Simulation summary

Crystal & Space group & Theory & avg. m$_h$* [mₑ] & Electron density-of-states effective mass [mₑ] & Smallest principal value of the conduction-band effective mass tensor [mₑ] & m*$_e$ along the heaviest axis [mₑ] & Energy separation to the next conduction band at the CBM [eV] & DOS effective mass m$_d$* for holes [mₑ] \\
\hline
GaSeBr & No. 31 & a calculation of effective masses (r2SCAN on HSE06+D3's structure, without spin-orbit coupling) & 1.17 & 0.31 & 0.21 & 0.44 & 0.63 & 2.44 \\